First-principles data

Q: What does r2SCAN+U give for PdVF6 in P-1 (at 600 K)?
A: The 50% thermal conductivity accumulation frequency is 47 cm-1 and the 90% thermal conductivity accumulation frequency is 143 cm-1.

Q: What does r2SCAN+rVV10 give for spinel Y$_2$CdS$_4$ in Fd-3m (at 600 kelvin)?
A: The 50% thermal conductivity accumulation frequency is 30 cm-1 and the 90% thermal conductivity accumulation frequency is 116 cm-1.

Task: estimate the r2SCAN result for MgTi$_2$O$_5$ (magnesium dititanate) in Cmcm (at 300 kelvin).
Answer: 50% thermal conductivity accumulation frequency 92 cm-1 and 90% thermal conductivity accumulation frequency 460 cm-1

Task: estimate the r2SCAN result for sillimanite (Al$_2$SiO$_5$) (at 600 kelvin).
Answer: 50% thermal conductivity accumulation frequency 116 cm-1 and 90% thermal conductivity accumulation frequency 389 cm-1

Task: estimate the r2SCAN+rVV10 result for GeTeSe in C2/m (at 300 kelvin).
Answer: 50% thermal conductivity accumulation frequency 59 cm-1 and 90% thermal conductivity accumulation frequency 103 cm-1

Q: What does r2SCAN give for ZnScGaO$_4$ in Imma (at 600 kelvin)?
A: The 50% thermal conductivity accumulation frequency is 67 cm-1 and the 90% thermal conductivity accumulation frequency is 201 cm-1.

Task: estimate the r2SCAN+rVV10 result for Ba6Te5S in C2/m (at 600 K).
Answer: 50% thermal conductivity accumulation frequency 34 cm-1 and 90% thermal conductivity accumulation frequency 73 cm-1

Q: What does r2SCAN give for GdBiO3 in R-3 (at 300 K)?
A: The 50% thermal conductivity accumulation frequency is 38 cm-1 and the 90% thermal conductivity accumulation frequency is 197 cm-1.

Task: estimate the r2SCAN result for Sr4BiO7 in P21 (at 300 K).
Answer: 50% thermal conductivity accumulation frequency 36 cm-1 and 90% thermal conductivity accumulation frequency 112 cm-1

Q: What does r2SCAN give for MgAl$_2$TeS$_6$ in C2/c (at 600 kelvin)?
A: The 50% thermal conductivity accumulation frequency is 42 cm-1 and the 90% thermal conductivity accumulation frequency is 177 cm-1.

Q: What does r2SCAN give for β-magnesium orthosilicate (at 300 kelvin)?
A: The 50% thermal conductivity accumulation frequency is 114 cm-1 and the 90% thermal conductivity accumulation frequency is 256 cm-1.

Task: estimate the r2SCAN+rVV10 result for AgZn2AlTe4 in I-42m (at 300 K).
Answer: 50% thermal conductivity accumulation frequency 26 cm-1 and 90% thermal conductivity accumulation frequency 72 cm-1

Q: What does r2SCAN give for KPrF$_4$ in Pnma (at 300 kelvin)?
A: The 50% thermal conductivity accumulation frequency is 55 cm-1 and the 90% thermal conductivity accumulation frequency is 141 cm-1.

Q: What does r2SCAN give for PdAu$_2$F$_8$ in P2$_1$/c (at 600 kelvin)?
A: The 50% thermal conductivity accumulation frequency is 34 cm-1 and the 90% thermal conductivity accumulation frequency is 110 cm-1.

Q: What does r2SCAN+rVV10 give for kermesite (Sb2OS2) in P-1 (at 300 K)?
A: The 50% thermal conductivity accumulation frequency is 36 cm-1 and the 90% thermal conductivity accumulation frequency is 266 cm-1.

Task: estimate the r2SCAN result for KZnB3O6 in P-1 (at 300 K).
Answer: 50% thermal conductivity accumulation frequency 49 cm-1 and 90% thermal conductivity accumulation frequency 139 cm-1

Task: estimate the r2SCAN result for SrGeS$_2$ in Pm (at 300 kelvin).
Answer: 50% thermal conductivity accumulation frequency 55 cm-1 and 90% thermal conductivity accumulation frequency 143 cm-1

Task: estimate the r2SCAN+U result for BaCrAsO$_6$ in P312 (at 600 kelvin).
Answer: 50% thermal conductivity accumulation frequency 59 cm-1 and 90% thermal conductivity accumulation frequency 227 cm-1

Task: estimate the r2SCAN+rVV10 result for Zn$_2$GaCr$_3$Te$_8$ in R-3m (at 600 kelvin).
Answer: 50% thermal conductivity accumulation frequency 31 cm-1 and 90% thermal conductivity accumulation frequency 78 cm-1

Task: estimate the r2SCAN result for Li$_3$BP$_2$O$_8$ in P-1 (at 300 kelvin).
Answer: 50% thermal conductivity accumulation frequency 69 cm-1 and 90% thermal conductivity accumulation frequency 258 cm-1

Task: estimate the r2SCAN+rVV10 result for KSnAs in P6$_3$mc (at 600 kelvin).
Answer: 50% thermal conductivity accumulation frequency 44 cm-1 and 90% thermal conductivity accumulation frequency 80 cm-1

Task: estimate the r2SCAN result for BiCu2O2(AsO4) in Pnma (at 600 K).
Answer: 50% thermal conductivity accumulation frequency 54 cm-1 and 90% thermal conductivity accumulation frequency 367 cm-1

Q: What does r2SCAN give for Zn2Ti3O8 in P4332 (at 600 K)?
A: The 50% thermal conductivity accumulation frequency is 44 cm-1 and the 90% thermal conductivity accumulation frequency is 86 cm-1.

Q: What does r2SCAN give for MgAs4 in P41212 (at 300 K)?
A: The 50% thermal conductivity accumulation frequency is 43 cm-1 and the 90% thermal conductivity accumulation frequency is 79 cm-1.

Task: estimate the r2SCAN result for Sr$_3$WO$_6$ (tristrontium tungstate) in P2$_1$/c (at 300 kelvin).
Answer: 50% thermal conductivity accumulation frequency 51 cm-1 and 90% thermal conductivity accumulation frequency 179 cm-1

Task: estimate the r2SCAN result for La$_2$ThS$_5$ in Pnma (at 600 kelvin).
Answer: 50% thermal conductivity accumulation frequency 39 cm-1 and 90% thermal conductivity accumulation frequency 102 cm-1

Q: What does r2SCAN give for BaAl(BO$_3$)F$_2$ (BABF) in P6$_3$/m (at 600 kelvin)?
A: The 50% thermal conductivity accumulation frequency is 76 cm-1 and the 90% thermal conductivity accumulation frequency is 464 cm-1.

Q: What does r2SCAN+U give for Cr2VO5 in I41/amd (at 300 K)?
A: The 50% thermal conductivity accumulation frequency is 99 cm-1 and the 90% thermal conductivity accumulation frequency is 250 cm-1.

Q: What does r2SCAN+U give for wolframite-type iron orthoniobate (at 300 kelvin)?
A: The 50% thermal conductivity accumulation frequency is 86 cm-1 and the 90% thermal conductivity accumulation frequency is 267 cm-1.

Task: estimate the r2SCAN+rVV10 result for spinel Y2CdSe4 in Fd-3m (at 300 K).
Answer: 50% thermal conductivity accumulation frequency 26 cm-1 and 90% thermal conductivity accumulation frequency 91 cm-1

Task: estimate the r2SCAN result for chalcopyrite Ga$_{0.5}$Al$_{0.5}$As in I-42d (at 300 kelvin).
Answer: 50% thermal conductivity accumulation frequency 49 cm-1 and 90% thermal conductivity accumulation frequency 114 cm-1

Q: What does r2SCAN give for Zn$_2$TaN$_3$ in Cmc2$_1$ (at 600 kelvin)?
A: The 50% thermal conductivity accumulation frequency is 61 cm-1 and the 90% thermal conductivity accumulation frequency is 146 cm-1.